Simulation summary

When a Cl atom (in Cl3Hf; bonded to Hf, and to Sn of the surface; one of 2 alike) of the adsorbed product of the step HfCl4 → HfCl3* + Cl* on clean rutile SnO2(110) surface (at a coverage of 0.78/nm²) is calculated with r2SCAN on r2SCAN+rVV10 geometries (remark: the product may have lower forms), the Bader charge of Cl (ground state) is -0.61 e, the Bader charge of Cl (with the core hole, counting its charge) is 0.06 e, the adsorbate's gain of Bader electrons with the core hole (which overstates the charge transfer) is 0.27 and the range of the initial-state Cl 2p3/2 shifts over the like atoms (highest less lowest) is 0.05 eV. We ran r2SCAN on vacancy-mediated migration of Hf in tetragonal Al3 Ti1 (space group I4/mmm) (on the Al sublattice, in a pair with one Al vacancy) (remark: not checked against measurements; an upper bound; activation energies built on it missed their lab check) and found that its migration barrier (within the (001) plane) is 1.85 eV, its upper bound on the migration barrier (in all three dimensions) is 2.45 eV and its top of the highest hop in which the guest moves (above the lowest guest-vacancy pair) is 0.91 eV.